First-principles data

| Formula | Symmetry | Functional | Remark | Elastic constant C44 [GPa] | Poisson's ratio (Hill average) | Longitudinal speed of sound in a polycrystal [km/s] | Transverse speed of sound in a polycrystal [km/s] | Elastic Debye temperature [K] |
|---|---|---|---|---|---|---|---|---|
| tetragonal CrRu5Si4 | P4/mmm | PET-OMat-S (machine-learned potential) | not the ground state | 97.50 | 0.289 | 6.704 | 3.653 | 519.6 |
| hexagonal TlYbSe2 | P6_3/mmc | PET-OMat-S (machine-learned potential) | - | 20.21 | 0.266 | 2.983 | 1.683 | 182.1 |